Ru(dmpd)2 adsorbed on Ru(0001) precovered with 7.5 O per nm², 1.59 nm² cell, dmpd: 2,4-dimethylpentadienyl by r2SCAN+rVV10//rev-vdW-DF2 (remark: the same calculation in rev-vdW-DF2 missed its lab check on clean surfaces) => change in adsorbate binding energy from the clean surface (positive = weakened, negative = strengthened) 0.51 eV